Calculated properties

## non-crystalline HfO₂ with 6.7 surface OH groups per square nanometer, reaction O-H* + ZrCl4 → O-ZrCl3* + HCl at a full inhibitor layer of aniline (bound by aniline + OH* → C6H6N* + H2O; 4.2 per nm²), 1.19 nm² surface unit cell
r2SCAN+rVV10 results
remark: one patch of a glass that a learned potential made
Bader charge on the reacting H atom in the transition state: 0.47 e
Bader charge on the reacting Zr atom in the transition state: 2.49 e
Bader charge on the reacting Cl atom in the transition state: -0.56 e

## bare TiN(100), reaction Mo(cht)(CO)3 → Mo(cht)(CO)2* + CO* (and then CO leaves to the gas; Mo(cht)(CO)3 = tricarbonyl(cycloheptatriene)molybdenum) at a full inhibitor layer of ethanol (bound by EtOH → C2H5O* + ½ H2; 6.7 per nm²), 1.78 nm² cell, gas at 10 Pa
transition-state theory on r2SCAN+rVV10 results
remark: not checked against measurements; with estimated vibrations
Ea,des of the gaseous product at 250 °C (Arrhenius): 0.31 eV
log10(ν_des / s⁻¹) of the gaseous product at 250 °C: 15.8
log10 k_des (k_des in s⁻¹) for the gaseous product at 250 °C: 12.9

## bare Ru(0001), reaction Hf(NMe2)4 → C8H23HfN4* + H* (by C-H scission; Hf(NMe2)4 = tetrakis(dimethylamido)hafnium) at a full inhibitor layer of pentanenitrile (bound by BuCN → C5H8N* + ½ H2; 2.5 per nm²), 1.57 nm² cell
r2SCAN+rVV10 results
reacting C···H separation at the transition state: 1.64 Å
reacting H···Ru separation at the transition state: 1.69 Å
reacting C···Ru separation at the transition state: 2.42 Å

## clean W(110), reaction Mo(cht)(CO)3 → C10H7MoO3* + H* (by C-H scission; Mo(cht)(CO)3 = tricarbonyl(cycloheptatriene)molybdenum) at a full inhibitor layer of butanal (bound by butanal → C4H7O* + ½ H2; 4.0 per nm²), 1.48 nm² surface unit cell
optB88-vdW//r2SCAN+rVV10 results
remark: not checked against measurements; a product has no bond to the surface, and might desorb
reaction energy from the separated reactants to the adsorbed products: -0.22 eV

## non-crystalline SiO₂ with 4.1 surface OH groups per square nanometer, reaction Mo(MeCp)(CO)2(NO) → Mo(MeCp)(CO)(NO)* + CO (Mo(MeCp)(CO)2(NO) = dicarbonyl(methylcyclopentadienyl)(nitrosyl)molybdenum) at a full inhibitor layer of bis(dimethylamino)dimethylsilane (bound by SiMe2(NMe2)2 + H* → SiC4H12N* + C2H7N; 2.1 per nm²), 1.45 nm² surface unit cell
ωB97M-V//r2SCAN+rVV10 results
remark: not checked against measurements; one patch of a glass that a learned potential made; the slab has a lower form
reaction energy from the separated reactants to the adsorbed products: 0.84 eV

## clean Mo(110), reaction MoO2Cl2 → MoOCl2* + O* at a full inhibitor layer of 1-octanethiol (bound by OctSH → C8H17S* + ½ H2; 5.9 per nm²), less one molecule per cell,, 1.54 nm² surface unit cell, gas-phase pressure of 10 Pa
transition-state theory on r2SCAN+rVV10 results
remark: not checked against measurements; from a constrained structure, not a true saddle; the inhibitors move aside, over an unknown barrier; the reference layer relaxed to a lower form; the top may be a constrained point on the way into the layer; with estimated vibrations
log10(A / s⁻¹) for the reaction from the adsorbed state at 400 °C: 12.2
lg(k/s⁻¹) for the reaction starting from the adsorbed state, 400 °C: 6.6

## disordered RuO2 layer on Ru(0001), with 3.8 OH per nm² (a model of ruthenium's native oxide), reaction Ru(EtCp)2 → C14H17Ru* + H* (by C-H scission, on the surface's metal atoms; Ru(EtCp)2 = bis(ethylcyclopentadienyl)ruthenium) at a full inhibitor layer of aniline (bound by aniline + OH* → C6H6N* + H2O; 3.8 per nm²), less one molecule per cell,, 1.57 nm² cell, gas at 10 Pa
transition-state theory on optB88-vdW//r2SCAN+rVV10 results
remark: not checked against measurements; its electronic state is in doubt; one patch of a glass that a learned potential made; other bonds change too; the inhibitors move aside, over an unknown barrier; with estimated vibrations
Arrhenius activation energy of the surface reaction starting from the adsorbed state at 250 °C: 1.07 eV
lg(k/s⁻¹) for the reaction starting from the adsorbed state, 250 °C: 3.2
log10 kr (reverse reaction, kr in s⁻¹) at 250 °C: 9.7
base-10 logarithm of the per-site forward rate in s⁻¹ at 250 °C, assuming no reverse reaction: 2.8

## clean Co(0001), MoCl5 adsorbed on a full inhibitor layer of ethanol (bound by EtOH → C2H5O* + ½ H2; 5.4 per nm²), 1.47 nm² surface unit cell, gas-phase pressure of 10 Pa
transition-state theory on r2SCAN+rVV10 results
remark: not checked against measurements; it binds more strongly between the inhibitors; the adsorbed precursor is ionized, so this holds only at about one per cell; with estimated vibrations
log10 of the fractional coverage of physisorbed or chemisorbed intact molecules in equilibrium with the gas at 400 °C, not counting reactions: -0.1

## amorphous Al2O3 with 7.2 OH per nm², reaction O-H* + ZnEt2 → O-ZnEt* + C2H6 (ZnEt2 = diethylzinc) at a full inhibitor layer of (dimethylamino)trimethylsilane (bound by SiMe3(NMe2) + H* → SiC3H9* + C2H7N; 2.7 per nm²), 1.11 nm² cell, gas at 10 Pa
transition-state theory on HSE06-D3(BJ)//r2SCAN+rVV10 results
remark: not checked against measurements; one patch of a glass that a learned potential made; the slab has a lower form; with estimated vibrations
log10(net TOF / s⁻¹) at 150 °C, without competing reactions: -0.4
log10(net TOF / s⁻¹) at 250 °C, without competing reactions: -0.5
log10(net TOF / s⁻¹) at 350 °C, without competing reactions: -0.5

## clean Cu(111), reaction HfCl4 → HfCl3* + Cl* at a full inhibitor layer of octylphosphonic acid (bound by OctPO3H2 → PC8H18O3* + ½ H2; 5.4 per nm²), less one molecule per cell,, 1.48 nm² surface unit cell
optB88-vdW//r2SCAN+rVV10 results
remark: not checked against measurements; from a constrained structure, not a true saddle; the inhibitors move aside, over an unknown barrier; the reference layer relaxed to a lower form; the top may be a constrained point on the way into the layer
energy of the transition state with respect to the separated reactants: 1.23 eV
change in transition-state energy on inhibition, inhibited minus uninhibited, most favourable site on each surface: 1.94 eV

## Si0.5Ge0.5(100)-(2×1), with one H on each dimer atom, reaction Si-H* + Hf(NEtMe)4 → Si-Hf(NEtMe)3* + HNEtMe (Hf(NEtMe)4 = tetrakis(ethylmethylamido)hafnium), 1.22 nm² cell
rev-vdW-DF2//r2SCAN+rVV10 results
remark: r2SCAN+rVV10 missed its lab check on barriers; one random arrangement of the alloy
energy of the transition state with respect to the separated reactants: -0.24 eV

## hydroxylated monoclinic ZrO₂ (-111) surface with a bridging OH density of 4.5 nm⁻², MoCl5 adsorbed on a full inhibitor layer of ethanol (bound by EtOH + OH* → C2H5O* + H2O; 4.5 per nm²), 1.33 nm² surface unit cell
r2SCAN+rVV10 results
minimum Cl(molecule)–H(inhibitor) distance: 2.60 Å
height of the precursor's Mo relative to the undisturbed layer's topmost non-H atom: 1.6 Å
q_Bader of the adsorbed molecule: -0.07 e

## bare C54-TiSi₂(001) slab, reaction C4H9S* → C4H9* + S* at a full inhibitor layer of butanethiol (bound by BuSH → C4H9S* + H*; 5.1 per nm²), 1.57 nm² surface unit cell
r2SCAN+rVV10 results
remark: this method missed its lab check on layers' densities and losses; the slab has a lower form
Ea: 0.97 eV

## amorphous Si3N4 with 4.3 NH2 and 4.3 NH per nm², carrying the product of RuCpEt(CO)2 → RuC9H10O2* (with new covalent bonds), H2 adsorbed, 1.16 nm² surface unit cell
r2SCAN+rVV10 results
remark: not checked against measurements; one patch of a glass that a learned potential made; the reference surface relaxed to a lower form; the slab has a lower form
molecular E_ads, negative for exothermic adsorption: -0.08 eV

## bare WC(0001), ending in W, reaction HfCp(NMe2)3 → Hf(NMe2)3* + C5H5* (HfCp(NMe2)3 = (cyclopentadienyl)tris(dimethylamido)hafnium), 0.88 nm² cell, gas at 10 Pa
transition-state theory on r2SCAN+rVV10 results
remark: this method missed its lab check on sticking probabilities; a higher saddle may lie on the way; crowded by its periodic images; with estimated vibrations
log10(A / s⁻¹) for the reaction from the adsorbed state at 250 °C: 13.0
lg(k/s⁻¹) for the reaction starting from the adsorbed state, 250 °C: -1.2

## OH-covered wurtzite CoO(0001) (5.7 bridging OH/nm²) as a model for the native oxide on Co, reaction O-H* + HfCl4 → O-HfCl3* + HCl at a full inhibitor layer of 3-hexyne (bound by hexyne + H* → C6H11*; 2.8 per nm²), 1.40 nm² surface unit cell
HSE06-D3(BJ)//r2SCAN+rVV10 results
remark: not checked against measurements; from a constrained structure, not a true saddle; the true top may be higher
energy of the transition state with respect to the separated reactants: 0.38 eV
activation energy from the adsorbed state: 0.82 eV
change in transition-state energy on inhibition, inhibited minus uninhibited, most favourable site on each surface: 3.09 eV